DFT results

Crystal	Functional	Remark	Calculated band-gap energy of the gate insulator [eV]
Hf0.7Y0.3O1.35N0.34 on top of GaN	dielectric-dependent PBE0	a learned potential made the glass	4.645
Ti0.6La0.4O1.31N0.33 on top of 4H-SiC	dielectric-dependent PBE0	a learned potential made the glass	4.024
Sn0.7La0.3O1.85 on top of 4H-SiC	dielectric-dependent PBE0	a learned potential made the glass	3.846
Ca0.2Sr0.8O on top of 4H-SiC	dielectric-dependent PBE0	a learned potential made the glass	4.252
amorphous Hf1O1.71N0.19 on InGaAs2	dielectric-dependent PBE0	a learned potential made the glass; this method failed its lab check	5.296
Mg0.9Sc0.1O1.05 on top of GaN	dielectric-dependent PBE0	a learned potential made the glass	5.619
Al0.8Ti0.2O1.6 on top of GaN	dielectric-dependent PBE0	a learned potential made the glass	6.312
In2Ti2O7 on top of 4H-SiC	dielectric-dependent PBE0	a learned potential made the glass	4.403
Hf0.9Sc0.1O1.67N0.19 on top of GaN	dielectric-dependent PBE0	a learned potential made the glass	5.246
Tm0.7Al0.3O0.91N0.39 on top of Si	dielectric-dependent PBE0	a learned potential made the glass; this method failed its lab check; 4f levels left out	4.201
AlN0.14O1.29 on top of InGaAs2	dielectric-dependent PBE0	a learned potential made the glass; this method failed its lab check	6.480
Ca0.6Ga0.4O1.2 on top of MoS2 monolayer	dielectric-dependent PBE0	a learned potential made the glass; this method failed its lab check	5.420
Tb2O3 on top of 4H-SiC	dielectric-dependent PBE0	a learned potential made the glass; 4f levels left out	5.160
Ga2Zr2O7 on top of GaN	dielectric-dependent PBE0	a learned potential made the glass	5.649
BNbO4 on top of GaN	dielectric-dependent PBE0	a learned potential made the glass	6.014
amorphous La0.9Si0.1O1.13N0.28 on GaN	dielectric-dependent PBE0	a learned potential made the glass	3.699
Ti0.9Hf0.1O1.45N0.36 on top of 4H-SiC	dielectric-dependent PBE0	a learned potential made the glass	3.439
Zr0.6Al0.4O1.8 on top of 4H-SiC	dielectric-dependent PBE0	a learned potential made the glass	6.079
B2O3 on top of Si	dielectric-dependent PBE0	a learned potential made the glass; this method failed its lab check	10.384
B0.8Ge0.2O1.6 on top of Si	dielectric-dependent PBE0	a learned potential made the glass; this method failed its lab check	9.445
Si0.3Ti0.7O2 on top of GaN	dielectric-dependent PBE0	a learned potential made the glass	5.904
Nb0.6Sc0.4O1.8N0.2 on top of InAs	dielectric-dependent PBE0	a learned potential made the glass; this method failed its lab check	4.768
Ta0.8Hf0.2O2.4 on top of Si	dielectric-dependent PBE0	a learned potential made the glass; this method failed its lab check	5.757
Si0.8Mg0.2O1.8 on top of SiGe	dielectric-dependent PBE0	a learned potential made the glass; this method failed its lab check	8.707
Ga0.6Ta0.4O1.63N0.18 on top of 4H-SiC	dielectric-dependent PBE0	a learned potential made the glass	5.250
Y0.6Si0.4O1.7 on top of GaN	dielectric-dependent PBE0	a learned potential made the glass	6.907
Si0.9Zn0.1O1.9 on top of InGaP2	dielectric-dependent PBE0	a learned potential made the glass; this method failed its lab check	8.902
Mg0.6Al0.4O1.2 on top of 4H-SiC	dielectric-dependent PBE0	a learned potential made the glass	6.399
SiN0.19O1.71 on top of MoS2 monolayer	dielectric-dependent PBE0	a learned potential made the glass; this method failed its lab check	8.546
Zr0.6Si0.4O1.22N0.52 on top of 4H-SiC	dielectric-dependent PBE0	a learned potential made the glass	4.945
Si0.7Ga0.3O1.85 on top of GaN	dielectric-dependent PBE0	a learned potential made the glass	8.057
amorphous Ti0.6Si0.4O1.45N0.36 on GaN	dielectric-dependent PBE0	a learned potential made the glass	4.721